DFT results

Compound & System & Functional & Remark & Electron barrier [eV] & Hole barrier [eV] \\
\hline
TaN(11$\bar{2}$0) (P$\bar{6}$m2)/TlAlF$_{4}$(001) & - & r2SCAN+rVV10 with HSE06 band edges & this method failed a lab check: a barrier's change between two metals on one substrate & 1.40 & 3.86 \\
Zn(10$\bar{1}$0)/WSe$_{2}$ monolayer & - & r2SCAN+rVV10 with HSE06 band edges & this method failed a lab check: a barrier's change between two contacts, against spectra & 0.88 & 0.87 \\
PrPt$_{2}$(100)/BaHCl(001) & - & r2SCAN+rVV10 with HSE06 band edges & this method failed a lab check: a barrier's change between two metals on one substrate; 4f levels left out & 1.17 & 3.26 \\
Zr$_{5}$Al$_{3}$C(10$\bar{1}$0)/Ca$_{3}$WO$_{6}$(010) & - & r2SCAN+rVV10 with HSE06 band edges & this method failed a lab check: a barrier's change between two metals on one substrate & 0.58 & 4.04 \\
Hf in place of Ga at the interface of Au(001) on β-Ga2O3(100) & 2.83×10¹⁴ per cm² & r2SCAN meta-GGA & the Fermi level reaches a band edge; a lone dopant may differ; an idealized interface; this method failed its lab check on Si and Ge & 0.01 & 3.02 \\
WSi$_{2}$(110)/PdSe$_{2}$ monolayer & - & r2SCAN+rVV10 with HSE06 band edges & the sheet didn't stay whole; this method failed a lab check: a barrier's change between two contacts, against spectra & 0.798 & 1.447 \\
VN(100)/SrHfO$_{3}$(010) & - & r2SCAN+rVV10 with HSE06 band edges & this method failed a lab check: a barrier's change between two metals on one substrate & 1.88 & 3.86 \\
Hf in contact with β-Ga$_{2}$O$_{3}$(001) & - & r2SCAN with HSE06 band edges & this method failed its lab check & -0.04 & 4.23 \\